## INbO6Tl2 (R3m, no. 160)
DFT-PBEsol results
highest Gamma-point phonon wavenumber of the calculated cell: 837.6 cm^-1

## MgNa2Sb2Zn (P-4m2, no. 115)
DFT-HSE06 results
highest Gamma-point phonon wavenumber of the calculated cell: 251.9 cm^-1

## AlCuS2 (P3m1, no. 156)
SevenNet-0 (machine-learned potential) results
highest Gamma-point phonon wavenumber of the calculated cell: 505.0 cm^-1

## BeCd3Se4 (P-43m, no. 215)
DFT-r2SCAN results
highest Gamma-point phonon wavenumber of the calculated cell: 416.4 cm^-1
energy relative to the composition-weighted average of BeSe and CdSe in their F-43m forms: 40.87 meV atom⁻¹

## BiLi2Rb4Sb (Amm2, no. 38)
BEEF-vdW results
highest Gamma-point phonon wavenumber of the calculated cell: 470.7 cm^-1

## Mg4ZnS4Te (I-4)
DFT-r2SCAN results
highest Gamma-point phonon wavenumber of the calculated cell: 342.4 cm^-1
energy relative to the composition-weighted average of Zn5S4Te and Mg5S4Te in their I-4 forms: 19.15 meV atom⁻¹

## Hg2MgSe3 (Cm, no. 8)
DFT-PBEsol results
highest Gamma-point phonon wavenumber of the calculated cell: 278.8 cm^-1

## InNaSe2 (I-42d, no. 122)
DFT-PBEsol results
highest Gamma-point phonon wavenumber of the calculated cell: 216.3 cm^-1

## AgK2NaO2 (P-4m2, no. 115)
DFT-r2SCAN results
highest Gamma-point phonon wavenumber of the calculated cell: 331.7 cm^-1
energy relative to the composition-weighted average of KNaO and KAgO in their P4/nmm forms: 6.124 meV atom⁻¹

## As2Ba3Cs4Sb2Sr (Fmm2, no. 42)
DFT-PBEsol results
highest Gamma-point phonon wavenumber of the calculated cell: 132.8 cm^-1
energy relative to the composition-weighted average of Cs2Sr2AsSb and Cs2Ba2AsSb in their P4mm forms: 2.323 meV atom⁻¹

## Cl3Cu2HgI (P1, no. 1)
DFT-HSE06 results
highest Gamma-point phonon wavenumber of the calculated cell: 226.8 cm^-1

## Mn4Pd3Pt (I4/mmm, no. 139), uniaxial [100] strain of -3.6%, laterally clamped
SevenNet-0 (machine-learned potential) results
highest Gamma-point phonon wavenumber of the calculated cell: 238.1 cm^-1
strain energy: 13.36 meV atom⁻¹
uniaxial stress (tension positive): -8.132 GPa

## CaHN (Ama2, no. 40)
PET-OMat-S (machine-learned potential) results
highest Gamma-point phonon wavenumber of the calculated cell: 3118 cm^-1

## Br6PbSrTl2 (R3, no. 146)
DFT-r2SCAN results
highest Gamma-point phonon wavenumber of the calculated cell: 146.3 cm^-1
energy relative to the composition-weighted average of TlPbBr3 and TlSrBr3 in their R3c forms: 3.992 meV atom⁻¹

## Cl4CoCs2F2 (I4/mmm, no. 139)
DFT-PBEsol results
remark: doubtful
highest Gamma-point phonon wavenumber of the calculated cell: 594.8 cm^-1

## F2La2SeTe (Amm2, no. 38)
DFT-r2SCAN results
highest Gamma-point phonon wavenumber of the calculated cell: 304.8 cm^-1

## Br3ClHgNa2 (Amm2, no. 38)
DFT-r2SCAN results
highest Gamma-point phonon wavenumber of the calculated cell: 203.4 cm^-1
energy relative to the composition-weighted average of Na2HgBr4 and Na2HgCl4 in their Cmmm forms: 5.026 meV atom⁻¹

## CaCu2Se2 (C2/m, no. 12)
PET-MAD-S 1.6 (machine-learned potential) results
highest Gamma-point phonon wavenumber of the calculated cell: 222.1 cm^-1

## GaRh3 (Fmmm, no. 69)
MACE-MPA-0 (machine-learned potential) results
highest Gamma-point phonon wavenumber of the calculated cell: 230.1 cm^-1

## Ba2H3In3Sn3Sr (R3, no. 146)
DFT-HSE06 results
highest Gamma-point phonon wavenumber of the calculated cell: 1103 cm^-1
energy relative to the composition-weighted average of BaInSnH and SrInSnH in their P3m1 forms: 0.088 meV atom⁻¹

## VCo3Ga2 (Cmmm)
MACE-MPA-0 (machine-learned potential) results
remark: doubtful: it relaxed to a cell whose proportions differ from the given one's by over 8%
highest Gamma-point phonon wavenumber of the calculated cell: 261.7 cm^-1

## O2Ti (P3221, no. 154)
DFT-PBEsol results
highest Gamma-point phonon wavenumber of the calculated cell: 974.9 cm^-1

## Nb5Ru2Ta (I4/mmm, no. 139)
PET-OMAD-S (machine-learned potential) results
highest Gamma-point phonon wavenumber of the calculated cell: 224.0 cm^-1
energy relative to the composition-weighted average of Ta3Ru and Nb3Ru in their P4/mmm forms: 17.22 meV atom⁻¹

## HgMg3S2Se4Zn2 (P1, no. 1)
DFT-r2SCAN results
highest Gamma-point phonon wavenumber of the calculated cell: 342.0 cm^-1
energy relative to the composition-weighted average of Mg2ZnSSe2 and Hg2ZnSSe2 in their Imm2 forms: 1.159 meV atom⁻¹